formula, symmetry, case, functional, remark, result
amorphous Si3N4 with 4.3 NH2 and 4.3 NH per nm², -, "F atom (bonded to Si of the surface) of reacted MoF6 (split into F5Mo (on N) and F (on Si)), coverage 0.86 per nm²", r2SCAN+rVV10, "one small patch, and a learned potential made the glass; the surface is metastable, as it has a lower form; other products may be lower", bond length F-Si (to the surface) 1.60 Å; height above the adsorbate-free surface's top heavy atom -0.1 Å
α-quartz SiO2, P3221, "F on O's site next to a vacancy of O, charge 0, C1 symmetry", HSE06 at r2SCAN's lattice, -, bond length F-Si (at the defect) 1.581 Å